Calculated properties

| Compound | Symmetry | Case | Theory | Remark | Result |
|---|---|---|---|---|---|
| SiO₂ (amorphous, OH coverage 4.1 nm⁻²) | - | reaction O-SiMe2Cl* + H2O → O-SiMe2(OH)* + HCl (co-reactant's ligand exchange; following O-H* + SiMe2Cl2 → O-SiMe2Cl* + HCl; the grafted Si is bonded to one O of the surface), 1.45 nm² cell | transition-state theory on RPBE//r²SCAN+rVV10 | r2SCAN+rVV10 missed its lab check on barriers; one patch of a glass that a learned potential made | common logarithm of the reaction rate in s⁻¹ per open site under 1 Torr of reactant gas at 100 °C -13.5; common logarithm of the reaction rate in s⁻¹ per open site under 1 Torr of reactant gas at 200 °C -10.5; common logarithm of the reaction rate in s⁻¹ per open site under 1 Torr of reactant gas at 300 °C -8.6; common logarithm of the reaction rate in s⁻¹ per open site under 1 Torr of reactant gas at 400 °C -7.2; base-10 logarithm of the forward reaction rate constant (s⁻¹) from the adsorbed complex at 100 °C -7.0; base-10 logarithm of the forward reaction rate constant (s⁻¹) from the adsorbed complex at 200 °C -3.5 |
| gallium dangling bond back-bonded to three nitrogen atoms near the interface of SiO₂ on polar GaN faces | - | 0.7 Å into the GaN from interface 1, the Ga face, (0001), of GaN against SiO2, total charge 0, reaction: among the atoms of Ga-F + H2O, a step that breaks Ga-O, Ga-F and O-H and forms Ga-O, Ga-O and F-H | r²SCAN+rVV10 + transition-state theory with a kT/h prefactor | one path at one site in one model; a more direct path may be much lower; an end point may not be fully relaxed; may include a change elsewhere in the stack; not checked against measurements | log₁₀ of the forward reaction rate (s⁻¹) including zero-point energy at 125 °C -4.0; log₁₀ of the forward reaction rate (s⁻¹) including zero-point energy at 400 °C 3.1 |
| clean Si(111)-2×2 adatom model | - | reaction Si3H8(g) → SiH(SiH3)2* + H* (dissociative adsorption; SiH(SiH3)2 goes to the Si adatom and H to the Si rest atom) at an adatom and the nearest rest atom (bare Si and bare Si), 1.54 nm² cell | r²SCAN+rVV10 | not checked against measurements | reactant Ead (negative for exothermic adsorption) -0.42 eV; E(product) − E(separated reactants) -2.19 eV |
| Se vacancy with added F close to the interface between amorphous Al₂O₃ and the underlying monolayer WSe₂ | - | 1.6 Å into the monolayer WSe2 from interface 1 | r²SCAN+rVV10 | one site in one model; includes a wider rearrangement of the stack; the same calculation in HSE06 missed its lab check | thermodynamic charge transition level ε(+1/-1) relative to the valence band maximum of monolayer WSe₂ 0.12 eV; thermodynamic charge transition level ε(-1/-2) relative to the valence band maximum of monolayer WSe₂ 1.31 eV |
| HfN | Fm-3m | interstitial I, most stable site, I takes a site of N and pushes that atom out, I next to 6 Hf and 12 N, host N displaced off the lattice sites | r2SCAN meta-GGA | - | shortest I-Hf interatomic distance 2.59 Å; shortest I-N interatomic distance 3.11 Å; I–vacancy distance (vacancy on the nearest ideal N site) 0.12 Å |
| 4L GaS (AbbA/CaaC/AbbA/BccB) | - | sites lettered from the bottom, anions in capitals | HSE06 on r²SCAN+rVV10 geometries | not checked against measurements | ΔV (electrostatic potential averaged over atomic sites, layer 2 − layer 1, counted from the bottom) 14.3 mV; ΔV (electrostatic potential averaged over atomic sites, layer 3 − layer 2, counted from the bottom) -7.2 mV; ΔV (electrostatic potential averaged over atomic sites, layer 4 − layer 3, counted from the bottom) -14.2 mV |
| bare Si0.5Ge0.5(100), with buckled dimers (p(2×2)) | - | Cl atom (bonded to Si of the surface) of reacted TiCl4 (split into Cl3Ti (on Ge and Si) and Cl (on Si)), coverage 0.82 per nm² | HSE06 ΔSCF on r²SCAN+rVV10 geometries | not checked against measurements; one random arrangement of the alloy; other products may be lower | ΔBE(Cl 2p3/2) vs. Cl bonded to Ti in TiCl₄(g) -2.48 eV |
| Si₄O₅N₂ film on the Si(001) substrate | - | Si atom (bonded to 1 H at 1.51 Å, 1 O at 1.66 Å and 2 Si at 2.32 to 2.35 Å; bonded to the added H; 1.1 Å into the Si from the interface) at a regular Si-Si bond with added 2 H (charge +2; 0.6 Å into the Si from the interface) in a stack | HSE06 hybrid DFT | one small model of the interface | ground-state IAO charge of Si 0.67 e |
| gaseous Mo(allyl)(CO)2 | - | name: (allyl)dicarbonylmolybdenum | G0W0@ωB97X-D3(BJ)//ωB97X-D3(BJ) | not checked against measurements; a ground state's spin is unsure | BE of occupied level 1 (levels counted from the highest, degeneracies grouped) 7.3 eV; BE of occupied level 2 (levels counted from the highest, degeneracies grouped) 7.6 eV; BE of occupied level 3 (levels counted from the highest, degeneracies grouped) 7.9 eV; BE of occupied level 4 (levels counted from the highest, degeneracies grouped) 9.2 eV; BE of occupied level 5 (levels counted from the highest, degeneracies grouped) 9.5 eV; BE of occupied level 6 (levels counted from the highest, degeneracies grouped) 11.2 eV |
| monoclinic Ga₂O₃ | - | defect pair of a S-on-O substitution and the Ga vacancy, on the Ga site with 4 O neighbours at a mean 1.84 Å and the O site with 3 Ga neighbours at a mean 1.87 Å, net spin 1 μB at charge +2 and 0 μB at charge +1, in a metastable form at charge +1 | HSE06 hybrid DFT | it has rearranged away from the named sites; one charge is never the lowest (negative U); the same atoms are lower as another defect | ΔQ (+2/+1) 4.39 amu^½ Å; largest shift in atomic position between the relaxed +2 and +1 charge states 0.34 Å |
| 4H-SiC | - | Mg-on-Si substitution, 4H polytype, charge 0, C3v symmetry, local vibrational mode: the 3rd highest of 3, mostly of atoms other than the defect's Mg, degenerate, in a phonon gap | r2SCAN meta-GGA | its lab check passed, but had no case like this | harmonic frequency 647 1/cm; harmonic frequency calculated in the 96-atom host supercell with one k-point 647 1/cm; harmonic mode frequency ω (defect Mg as ²⁶Mg instead of ²⁴Mg) 646 1/cm |
| TiN(111) with one monolayer of O continuing the lattice at the next N sites, every third O carrying H | - | band of the antisymmetric Ti-O stretch of OH bonded to three Ti (mixed with the antisymmetric Ti-O stretch of O bonded to Mo and three Ti; 5 modes per cell) at the reacting site after the step O-H* + MoO2Cl2 → O-MoO2Cl* + HCl, 0.9 nm² cell | r²SCAN+rVV10 | such values missed their lab check in r2SCAN+rVV10; an idealized termination; the product may have lower forms; less sure, as it couples to atoms that were held | harmonic wavenumber of the lowest mode in the band 350 1/cm; ν̃_harm of the band's highest-wavenumber component 373 1/cm |
| aminated monoclinic HfO2(001), with 3.8 bridging NH2 and 3.8 bridging OH per nm² | - | F atom (bonded to N of the surface) of reacted F2 (split into F (on N) and F (on Hf)), coverage 0.95 per nm² | PBEsol ΔSCF on r²SCAN+rVV10 geometries | not checked against measurements; the surface is metastable, as it has a lower form; other products may be lower; less sure, as electrons probably drifted into a level that the hole pulls down | F 1s core-level shift (CLS) from F bonded to F in the free F₂ molecule -5.42 eV |
| initially bare Ge(100), with buckled dimers (p(2×2)), then modified (added O: 3.1 per nm²) | - | recoil ejection of Ge from the surface, kick along the outward normal to the Ge atom, which has 1 Ge-Ge and 3 Ge-O bonds to the surface and is outermost, 1.28 nm² cell at 0 K, one trajectory after a recoil of 4.322 eV, the departing fragment being the kicked atoms with any ligands that hung on them, less any that have broken away | r²SCAN molecular dynamics | may be off, as the trajectory didn't conserve energy well | drag-back force on the escaping fragment at 16.39 fs 3.03 eV/Å; drag-back force on the escaping fragment at 34.39 fs 1.44 eV/Å; drag-back force on the escaping fragment at 58.39 fs 2.01 eV/Å; drag-back force on the escaping fragment at 88.39 fs 0.75 eV/Å; drag-back force on the escaping fragment at 124.39 fs -0.02 eV/Å; drag-back force on the escaping fragment at 169.39 fs 1.67 eV/Å |
| a-InGaO (In:Ga = 2:1) | - | O atom (neighbours Ga at 2.08 Å (which has 5 O), In at 2.17 Å (4 O), In at 2.25 Å (5 O), In at 2.32 Å (6 O); 3.05 Å from the defect) at an O vacancy (charge +2; the missing O was bonded to 3 In; nearest metals In at 2.3 Å, In at 2.6 Å, Ga at 2.9 Å, In at 3.3 Å and Ga at 3.4 Å) | HSE06 on r²SCAN geometries | such values missed their lab check; a learned potential made the glass | ¹⁷O quadrupolar coupling constant C_Q 5.49 MHz; quadrupolar asymmetry parameter ηQ 0.77 |
| clean iridium (111) surface | - | ordered monolayer of the thiol C6H5F9S (R-SH → RS* + ½ H2, R = 1H,1H,2H,2H-perfluorohexyl), 3.14 molecules per nm², 2 per cell | r²SCAN+rVV10 on rev-vdW-DF2 geometries | this kind of calculation missed its lab check; such changes were mostly too negative | overlayer-induced change in work function ΔW -0.52 eV |